DFT results

Pd$_3$Te$_8$ (R$\bar{3}$) was studied in r²SCAN+rVV10, where its maximum ρλ over the transport axes equals 21.5 ×10⁻¹⁶ Ω m².
SrMgZnGa2 (I-4m2) was studied in DFT (r2SCAN), where its maximum ρλ over the transport axes equals 16.5 ×10⁻¹⁶ Ω m².
Within DFT (r2SCAN), Rh$_2$In (Pnma) is found to have a maximum ρλ over the transport axes of 16.2 ×10⁻¹⁶ Ω m².
Within DFT (r2SCAN), Nb$_2$Cr$_4$Ge$_3$C$_3$ (C2/c) is found to have a maximum ρλ over the transport axes of 33.4 ×10⁻¹⁶ Ω m².
Within DFT (r2SCAN), PdAl$_4$Si (I4$_1$/amd) is found to have a maximum ρλ over the transport axes of 21.8 ×10⁻¹⁶ Ω m².
Cu2Ag2Au5 (C2/m) was studied in DFT (r2SCAN), where its maximum ρλ over the transport axes equals 12.1 ×10⁻¹⁶ Ω m².
Within DFT (r2SCAN), MgNiSn3 (Cmmm) is found to have a maximum ρλ over the transport axes of 34.0 ×10⁻¹⁶ Ω m².
Within DFT (r2SCAN), Sc$_4$GeSbTe$_2$ (P2/m) is found to have a maximum ρλ over the transport axes of 28.3 ×10⁻¹⁶ Ω m².
LaHfSn$_3$ (P6$_3$/mmc) was studied in DFT (r2SCAN), where its maximum ρλ over the transport axes equals 42.5 ×10⁻¹⁶ Ω m².
YNi$_4$Ga (P$\bar{6}$m2) was studied in DFT (r2SCAN), where its maximum ρλ over the transport axes equals 21.8 ×10⁻¹⁶ Ω m².
Within DFT (r2SCAN), Ti4CrIr3 (P4/mmm) is found to have a maximum ρλ over the transport axes of 29.0 ×10⁻¹⁶ Ω m² and a spin polarisation of the current of -10 %.
NiZr$_2$Se$_6$ (C2/m) was studied in r²SCAN+rVV10, where its maximum ρλ over the transport axes equals 741 ×10⁻¹⁶ Ω m².
La$_2$Pd$_3$Ge (Fmmm) was studied in DFT (r2SCAN), where its maximum ρλ over the transport axes equals 30.2 ×10⁻¹⁶ Ω m².
Zn$_2$Ga$_5$Sn (Immm) was studied in DFT (r2SCAN), where its maximum ρλ over the transport axes equals 10.3 ×10⁻¹⁶ Ω m².
Within DFT (r2SCAN), NbMo$_8$ (I4/mmm) is found to have a maximum ρλ over the transport axes of 8.13 ×10⁻¹⁶ Ω m².
Within DFT (r2SCAN), CaCuZnSn$_2$ (I$\bar{4}$m2) is found to have a maximum ρλ over the transport axes of 32.4 ×10⁻¹⁶ Ω m².